Computed values

With r2SCAN, we obtain for CsMgAs [P4/nmm, no. 129] a cell volume per atom of 31 Å3/atom.